{"compound": "Zn2MgO3", "space_group": "Imm2, #44", "system": "Mg self-interstitial (Mg_i), at the defect's most favorable μ limit", "method": "r2SCAN with HSE06 band edges", "remark": "further charges may be stable", "formation energy with Fermi level at valence band top (charge +2) [eV]": -1.46}